Simulation summary

Task: estimate the r2SCAN+rVV10 with HSE06 band edges result for Ag on K's site in K2AgSbS4 (space group Pnn2) (site 2a at 0 0 0) (remark: further charges may be stable).
Answer: charge-state transition level (0/2−) referenced to the VBM 1.73 eV and charge-state transition level (0/2−) under the CBM 0.47 eV

Task: estimate the HSE06 result for Sb vacancy in AgCu2SbS4 (space group I-42m) (remark: further charges may be stable).
Answer: charge-state transition level (1+/0) referenced to the VBM 0.71 eV and charge-state transition level (1+/0) under the CBM 0.00 eV

Q: What does DD-RSH-CAM give for a vacant nitrogen site in ordered Ga₀.₇₅Al₀.₂₅N (space group Cm) (on the 2a site, fractional coordinates 0.44, 0, 0.77)?
A: The charge-state transition level (0/1−) referenced to the VBM is 3.99 eV and the charge-state transition level (0/1−) under the CBM is 0.27 eV.

Q: What does r2SCAN+rVV10 with HSE06 band edges give for strontium substituting for silver in K₂AgAs₃Se₆ (space group P2₁/c) (remark: further charges may be stable)?
A: The charge-state transition level (1+/1−) referenced to the VBM is 1.37 eV and the charge-state transition level (1+/1−) under the CBM is 0.77 eV.